Computed values

Lu2YN3 (Immm), (010) surface, 9.6 Å film by DFT-PBEsol => workfunction 2.9 eV
Sc₂AlN₃ (scandium aluminum nitride) (No. 71), (001) face, 4.6 Å thick by PET-OMat-S (machine-learned potential) => surface energy per unit area 2.8 J m-2